Computed values

DFT-r2SCAN gives bertrandite (Be<sub>4</sub>Si<sub>2</sub>O<sub>7</sub>(OH)<sub>2</sub>) an energy offset between the first and second valence bands of 0.00 eV.
DFT-r2SCAN predicts that HfRhPdZn (space group I-4m2) has a magnitude of e²qQ/h at the Zn site of 5.01 MHz and a max. NQR freq. (Zn) of 1.50 MHz.
r²SCAN shifted to the HSE06 gap predicts that SrPd<sub>3</sub>Hf<sub>4</sub>O<sub>12</sub> (space group Im-3) has a direct absorption edge (α = 10 μm⁻¹) of 3.45 eV, a direct-transition absorption coefficient α(589 nm) of 0.00 per μm and an ideal PCE at 0.5 μm absorber thickness (direct transitions only) of 3.9 %.
r²SCAN+rVV10 predicts that CuPt<sub>2</sub>Te<sub>4</sub> (space group Cmmm) has an absorption cross section per particle volume (C<sub>abs</sub>/V) for a small sphere immersed in water, 400 to 700 nm of 19 μm²/μm³ and an absorption cross section per particle volume (C<sub>abs</sub>/V) for a small sphere immersed in water, 700 to 1350 nm of 3.8 μm²/μm³.
r²SCAN+rVV10 predicts that U<sub>2</sub>SnS<sub>6</sub> (space group C2/m) has an electron effective mass of 11.00 m_0.
DFT-r2SCAN gives AcHg<sub>2</sub>F<sub>8</sub> (space group I422) an abs(m<sub>spin</sub>) on Hg (SOC) of 0.16 μB and a total spin magnetic moment with spin-orbit coupling of 0.95 μB per formula unit.
DFT-r2SCAN predicts that La2Pt6AlGe (space group C2/m) has a mean Bader charge on lanthanum atoms of 1.77 e, a mean Bader charge on platinum atoms of -1.01 e, a mean Bader charge on aluminum atoms of 2.07 e and a mean Bader charge on germanium atoms of 0.48 e.
DFT-r2SCAN predicts that CsCa(CO3)F (space group P-62m) has a K/μ of 1.94, a longitudinal sound velocity of 4.98 km s⁻¹, a transverse sound velocity of 2.75 km s⁻¹, an average sound velocity of 3.06 km s⁻¹, a Debye temperature T<sub>D</sub> of 361 K and a κ<sub>min</sub> of 0.91 W/m-K.
DFT-r2SCAN gives the 119Sn Mössbauer spectrum of Ti4Nb3Sn (space group P4/mmm) a δ(Sn) relative to CaSnO<sub>3</sub> or SnO<sub>2</sub> of 1.45 mm/s, a QS(Sn) of -0.07 mm/s, a zz component of the Sn electric-field-gradient tensor in its principal axis system of 0.88 ×10²¹ V/m² and an EFG asymmetry parameter η at the Sn site of 0.00.
r²SCAN+rVV10 shifted to the HSE06 gap gives CaYbBr<sub>4</sub> (space group Cmmm) a direct absorption edge (α = 1 μm⁻¹) of 3.40 eV, a theoretical absorption edge offset above E<sub>g</sub> of 0.06 eV, a direct absorption edge (α = 10 μm⁻¹) of 3.94 eV, a direct-transition absorption coefficient α(589 nm) of 0.00 per μm and an ideal PCE at 0.5 μm absorber thickness (direct transitions only) of 1.6 %.
DFT-r2SCAN predicts that Fe2NiIr5 (space group I4/mmm) has a N(E<sub>F</sub>) with SOC of 0.80 per eV per atom and a cohesive energy including spin-orbit coupling of 5.80 eV per atom.
DFT-HSE06 predicts that MnGaRhO<sub>6</sub> (space group P4<sub>2</sub>nm) has a highest Mn on-site moment magnitude within atom-centered spheres of 2.63 μB, a highest Rh on-site moment magnitude within atom-centered spheres of 0.88 μB and a highest O on-site moment magnitude within atom-centered spheres of 0.17 μB.